Calculations on HfMoWC2 (space group R3m) with N12 yield an enthalpy of formation of -0.27 eV atom⁻¹.

Calculations on SnGeTe$_{2}$ (space group Cm, monoclinic) with vdW-DF-cx yield an enthalpy of formation of -0.23 eV atom⁻¹.

With optB86b-vdW, we obtain for InAl$_{2}$GaP$_{2}$Bi$_{2}$ (space group Amm2, orthorhombic) (remark: doubtful: it includes the strain energy of another functional's geometry) an enthalpy of formation of -0.09 eV atom⁻¹.

With DFT-LDA, we obtain for TaNiGe (space group P$\bar{6}$2m, hexagonal) an enthalpy of formation of -0.42 eV atom⁻¹.